At the r2SCAN meta-GGA level, the (201) surface plane of tetragonal YNi4As2 in P42/mnm (no spin) shows an E_vac − E_F of 4.2 eV.
At the r2SCAN meta-GGA level, the (10-11) surface plane of hexagonal TmMn6Sn6 in P6/mmm shows an E_vac − E_F of 4.4 eV.
According to r2SCAN meta-GGA, the (105) surface plane of tetragonal NbP in I41md has an E_surf of 2.3 J/m2.
According to r2SCAN+rVV10, the (11-20) surface plane of rhombohedral In2TeS2 in R3m has an E_surf of 0.4 J/m2.
According to r2SCAN+rVV10, monoclinic NaCo(SO4)2 in C2/m (no spin) has an elastic shear modulus of 46.3 GPa and a modulus of elasticity of 111 GPa.
At the r2SCAN+rVV10 level, tetragonal Ga2SiSe in I-42d shows a formation enthalpy of -0.3 eV/atom.
According to r2SCAN+D4, monoclinic H2S5 in C2/c has a bulk modulus B_0 of 8 GPa.
At the r2SCAN, Reuss's bound at 300 K level, SmCrTeO6 in P-31c shows a bulk modulus (Reuss bound) at 300 K calculated with r²SCAN of 150.9 GPa.
According to r2SCAN meta-GGA, tulameenite (FePt2Cu) has a magnetization M of 0.0 Bohr magnetons per atom.
According to r2SCAN meta-GGA, monoclinic ThNi2In2 in C2/m has a magnetization M of 0.0 Bohr magnetons per atom.
According to HSE06 hybrid DFT, monoclinic CaInF5 in C2/c has a calculated minimum direct energy gap of 6.89 eV.
According to r2SCAN+U, orthorhombic BiCoO3 in Pnma has a bulk modulus B_0 of 164 GPa.